[MACE-MPA-0 (machine-learned potential)] YMn2SiP [I4mm]: elastic constant C44 = 80.62 GPa, Poisson's ratio (Hill average) = 0.245, longitudinal speed of sound in a polycrystal = 6.233 km/s, transverse speed of sound in a polycrystal = 3.620 km/s, elastic Debye temperature = 485.5 K
[LDA] Cu4ScMg [F-43m, #216], +2% uniaxial strain along [111]: density of states within about 0.2 eV of the Fermi level = 0.526 states/eV per atom, energy relative to the unstrained cell = 3.300 meV/atom, uniaxial stress, positive in tension = 3.515 GPa
[PBEsol] RaSe2 [C2/c, #15], on the lattice of RaS2 (remark: doubtful): mean electronic relative permittivity = 12.99, long-wavelength refractive index (mean over directions) = 3.604
[HSE06] CoRhBaSb2 [I-4m2, #119]: elastic constant C13 = 37.42 GPa, elastic constant C33 = 70.09 GPa, elastic constant C44 = 37.26 GPa, largest spin moment on one atom = 1.952 μB, Poisson's ratio (Hill average) = 0.254, longitudinal speed of sound in a polycrystal = 3.731 km/s
[PBEsol] Sn4CuAg [P4/mmm, #123]: volume = 23.3 Å³ per atom
[r²SCAN] BaZnO2 [Cmcm], at 8 GPa: calculated band gap = 3.06 eV
[rev-vdW-DF2] ordered Cd0.25Hg0.5Zn0.25Te [I-4, #82] (remark: doubtful: the pseudopotential, basis or grid may have caused an error; without LO-TO splitting): top optical phonon = 158 cm⁻¹
[r²SCAN+D3(BJ)] CaHfV2O8 [I-4m2]: mean electron mass = 0.99 electron masses
[LDA] Ag2BaSiSe4 [I-42m, #121], +1.5% biaxial strain in the (001) plane: volume = 24.7 Å³ per atom
[r²SCAN] Ga4AlN5 [I-4m2]: lowest optical phonon at the zone centre (negative if imaginary) = 133.2 cm⁻¹, mean lattice thermal conductivity at 300 K = 114.9 W/(m K), lattice thermal conductivity across the c axis at 300 K = 133.1 W/(m K), mean lattice thermal conductivity at 300 K with a single isotope of each element = 129.5 W/(m K)
[PBEsol+DMFT] Hf3VPt4 [I4mm]: largest lasting moment of a d shell in the paramagnet = 0.965 μB, largest instantaneous moment of a d shell = 2.149 μB, mass enhancement of the quasiparticles = 1.326
[PET-MAD-S 1.6 (machine-learned potential)] AuSr2 [Pnnm, #58]: volume = 41.3 Å³ per atom